DFT results

Task: estimate the LDA result for Fe₃La₂Si₆Y (C2/m) (remark: doubtful: it includes the strain energy of another functional's geometry).
Answer: energy of mixing from LaFeSi2 and YFeSi2 in the R-3m structure 13.39 meV/atom